First-principles data

Within r2SCAN, an O atom (bonded to 2 In and 1 Ga; 3.14 Å from the defect) at an O vacancy holding one H (charge +1; as H on metal; the missing O was bonded to 1 In, 1 Ga and 1 Zn; nearest metals Zn at 1.8 Å, Ga at 2.2 Å, In at 2.2 Å, Ga at 3.2 Å and Zn at 3.7 Å) in underdense amorphous InGaZnO4 of density 4.75 g/cm³ (remark: such values missed their lab check; a learned potential made the glass; the sign means little, as η is near 1) is found to have a ¹⁷O NMR quadrupolar coupling parameter C_Q of 4.95 MHz and a η (EFG) of 0.98.